Computed values

AgIrO3 (F-43m) (share: 10) was studied in HSE06 with 10% exact exchange, where its HSE06 band gap with 10% exact exchange equals 0.00 eV.

Within r2SCAN, Li4Sr4Sb3As (Pm) is found to have a density of 4.28 g/cc, a decomposition energy (negative if stable) of 12 meV atom⁻¹ and an energy of cohesion of 3.14 eV per atom.

Within PBEsol, cubic Mo$_{3}$N$_{4}$ (#221) is found to have a density of 7.91 g/cc, a decomposition energy (negative if stable) of 307 meV atom⁻¹ and a DOS(E$_{F}$) of 0.55 per eV per atom.

Within r2SCAN, triclinic Ir$_{8}$Zn$_{4}$GaSi$_{3}$ (#1) is found to have a bulk modulus B$_{0}$ of 251 GPa.

Within r2SCAN, triclinic PdAlF$_{6}$ (#2) is found to have an E$_{f}$ of -2.60 eV per atom.

tetragonal KNd$_{2}$Co$_{2}$Si$_{2}$ (#129) was studied in r2SCAN+rVV10, where its density equals 4.69 g/cc, its decomposition energy (negative if stable) equals 45 meV atom⁻¹ and its DOS(E$_{F}$) equals 0.33 per eV per atom.

Ni2GeSi (P21/m) was studied in RPBE (remark: +0.46 eV on another face), where its O adsorption energy (RPBE) equals -0.02 eV.

Within HSE06, Bi12AuTa3O28 (P1) is found to have an atomic volume of 15.1 Å³ per atom.